Computed values

a-Al2O3 with a surface OH coverage of 7.2 per nm², reaction [C2F3O2]* + Mo(CO)6 → [C2F3O2]Mo(CO)5* + CO at a full inhibitor layer of CF3COOH (bound by CF3COOH + OH* → C2O2F3* + H2O; 3.6 per nm²), supercell area of 1.11 nm² / r²SCAN+rVV10 (remark: not checked against measurements; one patch of a glass that a learned potential made; the slab has a lower form) / reaction energy from the separated reactants to the adsorbed products: 0.50 eV
EtCpH adsorbed on Si-terminated IrSi(011) (axes b < a < c), EtCpH: 1-ethylcyclopentadiene / detailed balance with unit sticking on rev-vdW-DF2 (remark: this method missed its lab check on binding energies) / log10 of the desorption rate constant in s⁻¹ at 200 °C: -1.3 / log10 of the desorption rate constant in s⁻¹ at 300 °C: 2.3 / log10 of the desorption rate constant in s⁻¹ at 400 °C: 4.7
Al_i in amorphous Zr2Al2O7, defect charge +3, ensemble average over cells / RPA on r²SCAN's orbitals (remark: not checked against measurements; a learned potential made the glass; from 1 of 2 cells) / ΔE_m relative to r2SCAN for migration 10 Å from the lowest site: -0.05 eV
a-SiO2 with a surface OH coverage of 4.1 per nm², reaction [C2H3O2]* + MoCl5 → Cl* + [C2H3O2]MoCl4 at a full inhibitor layer of acetic acid (bound by AcOH + OH* → C2H3O2* + H2O; 3.4 per nm²), surface cell area 1.45 nm², p = 10 Pa / transition-state theory on optB88-vdW//r²SCAN+rVV10 (remark: not checked against measurements; from a constrained structure, not a true saddle; one patch of a glass that a learned potential made; the slab has a lower form; with estimated vibrations) / Arrhenius parameter E_a for the rate constant from the adsorbed state at 400 °C: 1.72 eV / log10 of the rate constant from the adsorbed state in s⁻¹ at 400 °C: 0.3 / log10 of the reverse rate constant in s⁻¹ at 400 °C: 1.3 / log10 γ (γ = reaction probability per collision) at 400 °C: -8.6
free-standing (100) slab of antipolar orthorhombic (Pbca) ZrO2 with 7 cation layers, Miller indices referred to a 10.1 × 5.3 × 5.1 Å cell, clean surface / one-shot HSE06 on r²SCAN+rVV10 orbitals and geometries (remark: not checked against measurements) / surface energy (mean of both faces): 1.81 J/m² / E − E(bulk monoclinic P21/c): 485.8 meV per cation / bulk energy of the parent phase with respect to monoclinic P21/c bulk: 54.5 meV per cation
pristine Cu(111), ordered monolayer of the phosphonic acid C8H19O3P (R-PO(OH)2 → RPO3* + H2, R = octyl), 4.55 molecules/nm², 1 per cell / optB88-vdW on rev-vdW-DF2 geometries (remark: this kind of calculation missed its lab check; such changes were mostly too negative; noisy by about 0.05 eV) / ΔWF upon coating: -1.11 eV
wurtzite AlN with Gd on 4.17% of the cation sites, stress-free, one quasi-random Al46Gd2N48 cell / r2SCAN (remark: the same calculation in r2SCAN+rVV10 missed its lab check) / in-plane optical dielectric constant (perpendicular to c): 4.35 / high-frequency dielectric constant parallel to the c axis: 4.52
reaction of Si(OH)3(OSiF(OH)2) with H2O in water to yield SiF(OH)3 and Si(OH)4, 1 mol dm⁻³ in pure water, undissociated forms, no explicit solvent / PBE0-D3(BJ)/SMD//B3LYP-D4 (remark: checked against only a few measurements) / ΔG_rxn at 25 °C: 2.2 kJ/mol